With r2SCAN, we obtain for an Au dopant on a Hf site in monoclinic HfO2 (P21/c) (charge -3) (remark: such values missed their lab check) an initial-state O 1s core-level binding-energy shift relative to the perfect crystal (single atom 3.4 Å from the defect center, lower value of the 2 inequivalent sites at that distance) of -0.52 eV, an O 1s BE(defective) − BE(pristine), initial state only, 2-atom mean for the higher-valued of 2 kinds of site at 3.4 Å from the defect centre of -0.43 eV, an initial-state chemical shift of the oxygen 1s binding energy for one atom 3.8 Å from the centre of the defect, referenced to the perfect lattice of -0.73 eV and an initial-state chemical shift of the oxygen 1s binding energy for one atom 3.9 Å from the centre of the defect, referenced to the perfect lattice of -0.38 eV.
Calculations on one H2 molecule on free-standing monolayer 1H-MoS2 with two S vacancies, one in each face and as close as they can be with HSE06-D3(BJ) on r2SCAN+rVV10 geometries (remark: r2SCAN+rVV10 missed its lab check on the few such cases measured; the molecule can also react with the sheet) yield an E(physisorbed system) − E(clean surface) − E(free adsorbate) of -0.107 eV.
Calculations on a vacuum-separated ZrO2 (001) slab containing 6 cation planes and constructed from the non-centrosymmetric orthorhombic structure (space group Pca2_1) (polar axis c, 1×2 cell, with 2 × (OH⁻ added on the positive face and H⁺ added on the negative face), doped with 1 Si for Zr per 53 Å² cell, dopants in the outermost cation layer at the polarization's positive face) with r2SCAN+rVV10 (remark: not checked against measurements; sensitive to the arrangement of H) yield an E_vac offset change vs. undoped film (P+ face minus P− face) of -0.04 eV.
Calculations on Sn on Si's site next to interstitial O in α-quartz SiO2 (P3221) (charge +1, spin 1/2, about C1 symmetry, nucleus: Si with 4 O at 1.59 to 1.62 Å, 5.17 Å from the atom with the most spin) with PBEsol on HSE06 geometries yield a net spin within the atom's Voronoi cell of 0.000 electrons.
Calculations on rutile TiO2 codoped with 1 Al_Ti and 1 Sb_Ti per 8 f.u. (lowest arrangement found, stress-free, space group Imm2) with r2SCAN+rVV10 (remark: not checked against measurements) yield an effective coordination number of Sb of 6, a max. Sb displacement from ideal site of 0.02 Å, a mean aluminum–ligand distance of 1.919 Å, a minimum Al bond distance d_min of 1.897 Å, an effective coordination number of Al of 6 and a max. Al displacement from ideal site of 0.02 Å.
Calculations on a Si atom (bonded to 2 O at 1.62 to 1.63 Å and 2 Si at 2.40 to 2.43 Å; 1.4 Å from the defect's centre; 0.1 Å into the amorphous SiO2 from the interface) at an O vacancy (charge 0; 1.4 Å into the amorphous SiO2 from the interface) in a stack of SiO2/Si(001) with HSE06 (remark: one small model of the interface) yield a silicon partial atomic charge (IAO scheme, ground state) of 0.96 e.
With r2SCAN, we obtain for a free-standing 0.45 nm thick (112) film of TaAs (I41md) (4 atomic layers, unlike faces with the top one Ta-terminated) (remark: not checked against measurements) a per-atom excess energy E_exc vs. bulk (0 K) of 0.682 eV/atom and an excess energy per unit nominal surface area at 0 K of 1.41 J m-2.
With r2SCAN, we obtain for a Zn atom (bonded to 4 O; 3.40 Å from the defect) (the higher in coupling of 2 such) at an O vacancy (charge 0; the missing O was bonded to 1 In and 3 Zn; nearest metals Zn at 1.6 Å, Zn at 1.8 Å, In at 1.9 Å, Zn at 3.1 Å and Zn at 3.2 Å) in indium zinc oxide (amorphous, 1 In per 3 Zn) (remark: such values missed their lab check; a learned potential made the glass; it may ionize in a larger cell; the sign means little, as η is near 1) a ⁶⁷Zn NQCC (C_Q) of 16.7 MHz and a η_Q of 0.91.
With r2SCAN+rVV10//rev-vdW-DF2, we obtain for CH3CH2CH3* → CH3CHCH3* + H* on the Mo/Si-terminated (110) surface of tetragonal MoSi2 (remark: not checked against measurements) an energy of reaction with all species adsorbed separately of 0.49 eV.
Calculations on initially clean a-InGaZnO4 with substitutional S_O at an areal density of 0.9 nm⁻² (1.16 nm² cell) with HSE06//r2SCAN+rVV10 (remark: one patch of a glass that a learned potential made) yield a change in vacuum level on surface modification, aligned to the potential in the slab interior of 0.10 eV.
Calculations on InCl2(PH3)⁺ → InCl(PH3)⁺ + Cl (gas phase) with ωB97M-V//ωB97X-D3(BJ) (remark: not checked against measurements) yield a dissociation energy D_0 of 3.44 eV.
With rev-vdW-DF2, we obtain for the SiICH2CHCH2 adsorbate on the Ni/Si-terminated NiSi(111) facet (remark: this method missed its lab check; the surface itself rearranges) a formation energy ΔE_f with respect to gaseous CH4, SiH4, HI and H2 of -0.12 eV.
With r2SCAN+rVV10, we obtain for initially bare Mo(110), after adsorbing 28.6 H per nm² (0.84 nm² cell) (remark: a rebuilt layer, which a real surface needn't reach) a ⟨q_Bader⟩, added H, CN_Mo = 2 of -0.36 e and a mean bonded H-Mo interatomic distance, added H attached to 2 Mo of 1.861 Å.
Calculations on interstitial Si in zinc-blende GaP (F-43m) (in the growth that favours it most, with chemical potentials relative to the elements of 0 eV for Si) with r2SCAN with HSE06 band edges (remark: a lower state may be missing; not checked against measurements) yield a defect formation energy ΔH_D,q (q = +2, E_F = E_V) of 2.48 eV, a defect formation energy ΔH_D,q (q = +1, E_F = E_V) of 3.84 eV and an energy of defect formation with the Fermi level at the gap centre of 4.74 eV.
With harmonic transition-state theory on optB88-vdW//rev-vdW-DF2, we obtain for the reaction CH3F* → CH3* + F* on Al-terminated RuAl(100) (remark: the same calculation in rev-vdW-DF2 missed its lab check on barriers; a structure isn't fully relaxed) a log10 k_f(200 °C) in s⁻¹ of 11.0, a log10 k_f(300 °C) in s⁻¹ of 11.4, a log10 k_f(400 °C) in s⁻¹ of 11.6, a common logarithm of the rate constant of the back reaction in s⁻¹ per site, at 300 °C and unit coverages of -14.3 and a base-10 logarithm of the reactive sticking coefficient at 300 °C of -0.8.
With r2SCAN ΔSCF on r2SCAN+rVV10 geometries, we obtain for a C atom (bonded to 3 H and C; one of 2 alike) of gaseous tricarbonyl(2,3-dimethylbutadiene)ruthenium (Ru(dmbd)(CO)3) (isolated molecule) (remark: its lab check passed, but lacked some of these elements) a C 1s binding energy (referenced to the vacuum level, calibrated to one measured line) of 290.92 eV, a C 1s BE shift from C with 4 bonded H neighbors in CH4 vapor of 0.08 eV, a C 1s initial-state shift vs. C bound to 4 H in CH4(g) of 0.95 eV and a screening term in ΔE_B(C 1s) relative to C bound to 4 H in CH4(g) of -0.87 eV.
With PBEsol, we obtain for a supported Al_4 cluster on a single layer of WSe2 (lowest form found, unreacted with the surface) (remark: the same calculation in r2SCAN+rVV10 missed its lab check) a −E_form per atom of the adsorbed cluster, relative to isolated adatoms (positive = stable) of 0.92 eV, a dissociation energy for loss of one atom as an isolated adatom of 1.91 eV, an E/atom above the bulk metal of 1.64 eV, an energy released per atom on forming the adsorbed cluster from free gas-phase atoms (positive if exothermic) of 2.17 eV and an E_2 + E_2 − E_N (adsorbed clusters, N the total number of atoms) of 2.54 eV.
With r2SCAN, we obtain for a Co interstitial defect in macedonite (PbTiO3) a Bader charge of the Co atom in charge state +3 of 1.35 e, a Bader charge of the Co atom in charge state +2 of 1.07 e and a Bader charge of the Co atom in charge state +1 of 0.78 e.
With r2SCAN with HSE06 band edges, we obtain for a Zr dopant on an Al site in ScAl7N8 (scandium aluminum nitride) (Cm) (an ordered alloy, on the 2a site with 4 N neighbours at a mean 1.91 Å, with the pure elements as reservoirs) (remark: not checked against measurements) an energy of defect formation with the Fermi level at the gap centre of 0.18 eV and an energetically most favorable charge state, Fermi level halfway between VBM and CBM of 1 e.
With r2SCAN, we obtain for a Zn atom (neighbours O at 1.92, 1.97, 2.03 and 2.44 Å; nearest metal Zn at 2.84 Å; 3.95 Å from the defect) at an O vacancy (charge +2; the missing O was bonded to 3 In and 1 Ga; nearest metals Ga at 1.6 Å, In at 2.1 Å, In at 2.5 Å, In at 2.8 Å and In at 3.3 Å) in a-InGaZnO (In:Ga:Zn = 4:1:1) (remark: such values missed their lab check; a learned potential made the glass) a ⁶⁷Zn NQCC (C_Q) of 36.7 MHz and a η_Q of 0.19.
Calculations on BH3 bound to hydroxylated monoclinic ZrO2(-111), areal density of bridging OH 4.5/nm² (coverage 0.75 per nm², intact) with r2SCAN+rVV10 (remark: not checked against measurements; counts from the monomer, though the vapour can be largely dimers; a bond of the surface opens) yield a binding energy to the surface (negative if bound) of -2.23 eV.
Calculations on anti-site disordering in RhAl intermetallic (Pm-3m) (long-range order parameter 0.75, where 1 is ordered and 0 random) with PBEsol yield a typical nearest-neighbour Al–Al separation of 2.72 Å, a typical d_NN(Al→Rh) of 2.50 Å and a typical nearest-neighbour Rh–Rh separation of 2.76 Å.
With harmonic transition-state theory on rev-vdW-DF2, we obtain for SiH3Cl* → SiH2Cl* + H* on Si-terminated C54-TiSi2(111) with 10.3 Cl/nm² preadsorbed (1.36 nm² cell) (remark: this method missed its lab check on clean surfaces' barriers; the surface itself rearranges; the layer rearranges into a lower form than its reference; the layer has a lower arrangement that the search missed; counts from the reactant's rearranged layer; the top may be too high, as its layer is in a higher form than the reactant's; may include a further rebuilding of the surface) a log10 k_f(200 °C) in s⁻¹ of -2.5, a log10 k_f(300 °C) in s⁻¹ of -0.1 and a log10 k_f(400 °C) in s⁻¹ of 1.5.
Calculations on dissociation of adsorbed CH3O into CH3* and O* on Si-terminated NiSi2(111) with r2SCAN+rVV10//rev-vdW-DF2 (remark: not checked against measurements) yield an energy of reaction with all species adsorbed separately of -0.21 eV.